{"compound": "P42/nmc Sr:ZrO₂ (6.25% Sr on the cation sublattice, 3.12% compensating V_O on the O sublattice, dopants filling adjacent (010) cation planes in sequence, indexed in the polar-phase cell)", "system": "stress-free, Zr30Sr2O62 cell", "method": "HSE06 on r²SCAN+rVV10 geometries", "remark": "not checked against measurements", "computed band gap (counting any defect levels) [eV]": 5.27}
{"compound": "Hf₀.₅Zr₀.₅O₂ (polar orthorhombic Pca2₁) doped with Mg on 3.12% of the cation sublattice and charge-balanced by vacancies on 1.56% of O sites", "system": "(111) film at -2% biaxial strain, one quasi-random Zr16Hf15MgO63 cell", "method": "HSE06 on r²SCAN+rVV10 geometries", "remark": "not checked against measurements", "computed band gap (counting any defect levels) [eV]": 5.29}
{"compound": "3-layer stack of GaSe in AbbA BaaB AbbA stacking", "system": "sites lettered from the bottom, anions in capitals", "method": "rev-vdW-DF2", "remark": "not checked against measurements", "computed band gap [eV]": 1.17}
{"compound": "180-degree domain wall lying in (010) in ferroelectric Pca21 HfO₂", "system": "with the tetragonal pattern kept and the polar layers shifted by half a cell, at +1% biaxial strain across the polar axis", "method": "r²SCAN+rVV10", "remark": "not checked against measurements", "computed band gap (of a single domain, on the supercell's k-mesh) [eV]": 4.97, "computed band gap (with the walls, on the supercell's k-mesh) [eV]": 4.95, "ΔEv (relative to single domain) [eV]": 0.04, "CBM shift with respect to the single domain [eV]": 0.02}
{"compound": "polar orthorhombic (Pca21) HfO2 with Nb on 3.12% of the cation sites and N on 1.56% of the anion sites", "system": "stress-free, one quasi-random Hf31NbO63N cell", "method": "HSE06", "remark": "not checked against measurements", "computed band gap (counting any defect levels) [eV]": 4.74}
{"compound": "Al₀.₇₅Sc₀.₂₅N with 4.17% cation-site B doping in the layered-hexagonal (h-BN-type) phase, layers held planar", "system": "stress-free, one quasi-random Al34Sc12B2N48 cell", "method": "r2SCAN", "remark": "the same calculation in HSE06 missed its lab check", "computed band gap (counting any defect levels) [eV]": 1.99}
{"compound": "perovskite-type SrTiO₃ with 1 Ti atom and 2 O atoms removed from a cell of 8 formula units", "system": "lowest arrangement found, stress-free, space group P1", "method": "DD-PBE0 on r²SCAN+rVV10 geometries", "remark": "not checked against measurements", "computed band gap [eV]": 3.45}
{"compound": "HfO₂ in the polar orthorhombic Pca2_1 structure with Al replacing 6.25% and Y replacing 6.25% of the cations, charge-balanced by vacancies on 3.12% of the O sites", "system": "stress-free, one quasi-random Hf28Al2Y2O62 cell, uniform polarization reversal with the polar and spacer layers swapping roles", "method": "HSE06 on r²SCAN+rVV10 geometries", "remark": "the polar phase is strongly distorted", "computed band gap (at the transition state) [eV]": 5.58}
{"compound": "Sc-doped wurtzite GaN with Sc on 50% of cation sites", "system": "(0001) film at -1% biaxial strain, one quasi-random Ga24Sc24N48 cell, lowest unconstrained path found for polarization reversal in 48 formula units", "method": "HSE06 on r²SCAN+rVV10 geometries", "computed band gap (at the transition state) [eV]": 3.69}
{"compound": "NaTaO₃ in its ilmenite form", "system": "stress-free, space group R-3", "method": "HSE06 on r²SCAN+rVV10 geometries", "remark": "not checked against measurements; the ilmenite-type cell's phonons weren't tested", "computed band gap [eV]": 6.38}
{"compound": "tetragonal (P42/nmc) phase of ZrO₂ with cation-site La on 3.12% of cation sites and anion-site F on 1.56% of anion sites", "system": "stress-free, one quasi-random Zr31LaO63F cell", "method": "HSE06", "remark": "not checked against measurements", "computed band gap (counting any defect levels) [eV]": 5.68}
{"compound": "layered hexagonal GaN alloyed with Zn and Zr (25% and 25% of the cation sublattice, respectively), flat layers imposed", "system": "stress-free, one quasi-random Ga24Zn12Zr12N48 cell", "method": "HSE06 on r²SCAN+rVV10 geometries", "remark": "this method missed its lab check", "computed band gap (counting any defect levels) [eV]": 2.17}
{"compound": "antipolar orthorhombic (Pbca) Hf0.5Zr0.5O2 with La on 6.25% of the cation sites and compensating vacancies on 1.56% of the O sites", "system": "clamped to the polar phase's (111) plane at -2% biaxial strain, in its own lowest orientation, one quasi-random Hf15Zr15La2O63 cell", "method": "r²SCAN+rVV10", "remark": "not checked against measurements", "computed band gap (counting any defect levels) [eV]": 3.96}
{"compound": "rutile TiO₂ supercell (8 formula units) containing 1 interstitial H plus 1 Gd substituting for Ti", "system": "lowest arrangement found, stress-free, space group P1", "method": "LDA", "remark": "not checked against measurements; 4f levels left out", "computed band gap [eV]": 2.23}
{"compound": "orthorhombic HfO₂ (Pbcn, nonpolar) with cation substitution levels of 6.25% La and 6.25% Sc and a compensating O-site vacancy fraction of 3.12%", "system": "stress-free, one quasi-random Hf28La2Sc2O62 cell", "method": "HSE06 on r²SCAN+rVV10 geometries", "remark": "not checked against measurements", "computed band gap (counting any defect levels) [eV]": 5.01}
{"compound": "monolayer of PtSe₂ stacked on an identically oriented SnS₂ monolayer in the AbC BcA arrangement", "system": "sites lettered from the bottom, anions in capitals, strained to a common lattice", "method": "r²SCAN+rVV10", "remark": "not checked against measurements", "computed band gap [eV]": 0.73}
{"compound": "yttrium-doped Ga₀.₇₅Sc₀.₂₅N, rocksalt phase, doping level 4.17% of cation sites", "system": "stress-free, one quasi-random Ga34Sc12Y2N48 cell", "method": "HSE06 on r²SCAN+rVV10 geometries", "remark": "this method missed its lab check", "computed band gap (counting any defect levels) [eV]": 2.54}
{"compound": "monolayer GeSe in the SnS structure", "system": "at -2% strain along the zigzag axis with the other axis held, relaxed from a polar start", "method": "HSE06 on r²SCAN+rVV10 geometries", "remark": "not checked against measurements", "computed band gap [eV]": 1.69}
{"compound": "tetragonal (P42/nmc) HfO2 with Sr on 3.12% of the cation sites and compensating vacancies on 1.56% of the O sites", "system": "clamped to the polar phase's (111) plane at +1% biaxial strain, in its own lowest orientation, one quasi-random Hf31SrO63 cell", "method": "LDA", "remark": "not checked against measurements; the tetragonal cell is distorted, and is tetragonal only on average", "computed band gap (counting any defect levels) [eV]": 4.20}
{"compound": "rutile TiO2 with 2 Y for Ti and 1 O vacancy in 16 formula units", "system": "lowest arrangement found, stress-free, space group P1", "method": "DD-PBE0 on r²SCAN+rVV10 geometries", "remark": "not checked against measurements; the rutile cell is partly reconstructed; the rutile cell can't hold a distortion that may lower it", "computed band gap [eV]": 3.55}
{"compound": "P21/c-phase Hf₀.₅Zr₀.₅O₂ with 6.25% of the cation sites taken by V and 3.12% of the anion sites taken by N", "system": "stress-free, one quasi-random Hf15Zr15V2O62N2 cell", "method": "r²SCAN+rVV10", "remark": "not checked against measurements", "computed band gap (counting any defect levels) [eV]": 2.59}
{"compound": "wurtzite AlN doped with Si (6.25% of cation sites), charge-compensated by cation vacancies (2.08% of cation sites)", "system": "(0001) film at +3% biaxial strain, one quasi-random Al44Si3N48 cell", "method": "r²SCAN+rVV10", "remark": "the same calculation in HSE06 missed its lab check", "computed band gap (counting any defect levels) [eV]": 3.08}
{"compound": "polar orthorhombic (Pca21) HfO2 with Ti on 6.25% of the cation sites", "system": "clamped to the polar phase's (111) plane at +1% biaxial strain, in its own lowest orientation, one quasi-random Hf30Ti2O64 cell", "method": "HSE06 on r²SCAN+rVV10 geometries", "remark": "not checked against measurements", "computed band gap (counting any defect levels) [eV]": 4.66}
{"compound": "wurtzite Al0.67Sc0.33N with La on 2.08% of the cation sites", "system": "stress-free, one quasi-random Al31Sc16LaN48 cell", "method": "HSE06 on r²SCAN+rVV10 geometries", "remark": "this method missed its lab check", "computed band gap (counting any defect levels) [eV]": 4.43}
{"compound": "HfO₂ (polar orthorhombic Pca2₁) doped with Er on 6.25% of the cation sublattice and charge-balanced by vacancies on 1.56% of O sites", "system": "stress-free, one quasi-random Hf30Er2O63 cell", "method": "HSE06 on r²SCAN+rVV10 geometries", "remark": "not checked against measurements; 4f levels left out", "computed band gap (counting any defect levels) [eV]": 4.93}
{"compound": "wurtzite-type GaN with magnesium substituted on 12.5% and silicon on 12.5% of the cation sites", "system": "stress-free, one quasi-random Ga36Mg6Si6N48 cell, uniform polarization reversal through the layered hexagonal structure", "method": "HSE06 on r²SCAN+rVV10 geometries", "computed band gap (at the transition state) [eV]": 2.77}
{"compound": "tetragonal (P42/nmc) Hf0.5Zr0.5O2 with Ga on 18.8% of the cation sites and compensating vacancies on 4.69% of the O sites", "system": "stress-free, one quasi-random Hf13Zr13Ga6O61 cell", "method": "HSE06", "remark": "not checked against measurements; the tetragonal cell is distorted, and is tetragonal only on average", "computed band gap (counting any defect levels) [eV]": 5.49}
{"compound": "ZrO₂ (polar orthorhombic Pca2₁) doped with Y on 6.25% of the cation sublattice and charge-balanced by vacancies on 1.56% of O sites", "system": "(111) film at -1% biaxial strain, one quasi-random Zr30Y2O63 cell", "method": "r²SCAN+rVV10", "remark": "not checked against measurements", "computed band gap (counting any defect levels) [eV]": 3.71}
{"compound": "vacancy-compensated La-doped ZrO₂ (monoclinic, P21/c) with 6.25% La on cation sites and 1.56% vacancies on O sites", "system": "clamped to the polar phase's (001) plane at +2% biaxial strain, in its own lowest orientation, one quasi-random Zr30La2O63 cell", "method": "HSE06 on r²SCAN+rVV10 geometries", "remark": "not checked against measurements", "computed band gap (counting any defect levels) [eV]": 4.98}
{"compound": "Hf₀.₅Zr₀.₅O₂ (polar orthorhombic Pca2₁) doped with Sc on 6.25% of the cation sublattice and charge-balanced by vacancies on 1.56% of O sites", "system": "(001) film at -3% biaxial strain, one quasi-random Hf15Zr15Sc2O63 cell, lowest unconstrained path found for polarization reversal in 32 formula units", "method": "HSE06 on r²SCAN+rVV10 geometries", "computed band gap (at the transition state) [eV]": 4.94}
{"compound": "wurtzite-type GaN with calcium substituted on 25% and zirconium on 25% of the cation sites", "system": "stress-free, one quasi-random Ga24Ca12Zr12N48 cell", "method": "LDA", "remark": "the same calculation in HSE06 missed its lab check", "computed band gap (counting any defect levels) [eV]": 1.53}
{"compound": "gadolinium-doped tetragonal Hf₀.₅Zr₀.₅O₂ (space group P42/nmc) with Gd on 6.25% of its cation sites and compensating vacancies on 1.56% of its O sites", "system": "clamped to the polar phase's (001) plane at -3% biaxial strain, in its own lowest orientation, one quasi-random Hf15Zr15Gd2O63 cell", "method": "HSE06 on r²SCAN+rVV10 geometries", "remark": "not checked against measurements; 4f levels left out", "computed band gap (counting any defect levels) [eV]": 5.71}